gas-phase dissociative ionization e⁻ + nPrOH → CH2CH2OH + CH3⁺ + 2 e⁻, parent molecule: 1-propanol
functional: r2SCAN-D4//ωB97X-D3(BJ)
thermochemical threshold at 0 K: 13.56 eV

gas-phase dissociative electron attachment e⁻ + SbH2(OMe) → SbH2 + OCH3⁻
functional: ωB97M-V//ωB97X-D3(BJ)
remark: not checked against measurements
thermochemical threshold at 0 K: 1.19 eV

gas-phase DEA reaction WSF + e⁻ → WF⁻ + S
functional: r2SCAN-D4//ωB97X-D3(BJ)
remark: not checked against measurements
thermochemical threshold at 0 K: 4.81 eV

Cl⁻ + Rh(CO)₃⁺ ion-pair channel of gas-phase RhCl(CO)₃ under electron impact
functional: PBE0-D3(BJ)//ωB97X-D3(BJ)
remark: not checked against measurements
thermochemical threshold at 0 K: 7.60 eV

the gas-phase dissociative ionization e⁻ + TaCl4(OEt) → TaCl4⁺ + OEt + 2 e⁻
functional: ωB97M-V//ωB97X-D3(BJ)
remark: not checked against measurements; a structure keeps a stray imaginary mode
thermochemical threshold at 0 K: 11.23 eV

gas-phase ion-pair formation e⁻ + CH2FCH=CH2 → CH2FCHCH⁺ (rearranged) + H⁻ + e⁻, parent molecule: 3-fluoropropene
functional: r2SCAN-D4//ωB97X-D3(BJ)
remark: not checked against measurements
thermochemical threshold at 0 K: 11.81 eV

gas-phase dissociative ionization e⁻ + BF3(SMe2) → BF2(SMe2) + F⁺ + 2 e⁻
functional: ωB97M-V//ωB97X-D3(BJ)
remark: not checked against measurements
thermochemical threshold at 0 K: 24.71 eV

gas-phase dipolar dissociation SiF₂(OSiH₃) + e⁻ → SiF₂⁻ + SiH₃O⁺ (rearranged) + e⁻
functional: PBE0-D3(BJ)//ωB97X-D3(BJ)
remark: not checked against measurements
thermochemical threshold at 0 K: 9.47 eV

gas-phase dissociative electron attachment e⁻ + GaH2(SiMe3) → GaH2⁻ + SiMe3
functional: B2GP-PLYP-D3(BJ)//ωB97X-D3(BJ)
remark: not checked against measurements
thermochemical threshold at 0 K: 1.89 eV

fragmentation of gaseous GeCl₂(OH) into GeCl₂ and OH⁻ upon electron capture
functional: r2SCAN-D4//ωB97X-D3(BJ)
remark: not checked against measurements
thermochemical threshold at 0 K: 0.69 eV

the gas-phase dissociative ionization e⁻ + BH2(NMe2) → BH2⁺ + NMe2 + 2 e⁻
functional: ωB97M-V//ωB97X-D3(BJ)
remark: not checked against measurements
thermochemical threshold at 0 K: 13.85 eV

gas-phase dissociative electron attachment e⁻ + TiCl3(OSiMe3) → TiCl2(OSiMe3)⁻ + Cl
functional: r2SCAN-D4//ωB97X-D3(BJ)
remark: not checked against measurements
thermochemical threshold at 0 K: 3.01 eV